When an O atom (bonded to 2 In and 1 Zn; 3.00 Å from the defect) at an O vacancy holding two H (charge +2; as one H on metal and a hydroxyl; the missing O was bonded to 1 In, 1 Ga and 2 Zn; nearest metals Ga at 1.9 Å, Zn at 2.1 Å, Zn at 2.5 Å, In at 2.6 Å and Ga at 3.5 Å) in a-InGaZnO$_4$ cooled at a rate of 3 × 10¹² K/s is calculated with r2SCAN (remark: not checked against measurements; a learned potential made the glass; includes a lasting rearrangement of the glass; without the cell's charged background, about 0.2 eV higher per unit of positive charge; with the core hole its sign may differ), the initial-state O 1s binding-energy shift (relative to its element's mean in the defect-free film) is -0.33 eV and the initial-state O 1s binding-energy shift (relative to the same atom without the defect) is 0.11 eV.